Computed values

With HSE06 ΔSCF on r2SCAN+rVV10 geometries, we obtain for a C atom (in C8H24MoN4; bonded to 3 H and N; one of 8 alike) of reacted Mo(NMe2)4 (inserted into a surface Si-O bond) on amorphous SiO2 bearing 4.1 fluorine atoms per square nanometer (coverage 0.69 per nm²) (remark: not checked against measurements; one small patch, and a learned potential made the glass; the surface is metastable, as it has a lower form; other products may be lower) a core-level C 1s binding-energy shift relative to C bonded to 3 H and N in gaseous Mo(NMe2)4 of -0.01 eV.
Calculations on an O atom (bonded to H and C, and to Hf of the surface; donating an H bond to O) of intact adsorbed iPrOH on bare, unpassivated (001) surface of the monoclinic polymorph of HfO2 (coverage 0.95 per nm²) with HSE06 ΔSCF on r2SCAN+rVV10 geometries (remark: its lab check passed, but had no case like this; the surface is metastable, as it has a lower form; at best metastable, as a reacted form is lower; a bond of the surface opens) yield an O 1s binding energy (referenced to the vacuum level of the adsorbate-free surface, calibrated to one measured line) of 538.88 eV and a XPS chemical shift of O 1s from the substrate component of 2.84 eV.